First-principles data

A Zn atom (bonded to 4 O and 1 H; to 5 O without the defect; 2.17 Å from the defect) at an O vacancy holding one H (charge +1; as H on metal; the missing O was bonded to 2 In and 2 Zn; nearest metals In at 2.2 Å, Zn at 2.3 Å, Zn at 3.2 Å, In at 3.3 Å and Ga at 3.5 Å) in low-density a-InGaZnO4 (ρ = 5.24 g/cm³) was studied in r2SCAN (remark: not checked against measurements; a learned potential made the glass; includes a lasting rearrangement of the glass; without the cell's charged background, about 0.2 eV higher per unit of positive charge; with the core hole its sign may differ), where its initial-state contribution to the Zn 1s binding energy shift from the average over Zn atoms in the defect-free film equals 0.24 eV and its Zn 1s binding energy shift without final-state effects, relative to the same atom in the absence of the defect equals 0.19 eV.